DFT results

substitutional C on the Si site near the SiO<sub>2</sub>/4H-SiC(11-20) interface, 2.0 Å into the amorphous SiO2 from interface 2, at a site bonded to 1 C + 3 O by r2SCAN (remark: one site in one model; the same calculation in HSE06 missed its lab check) -> transition level above valence band of 4H-SiC (+1/0) 0.79 eV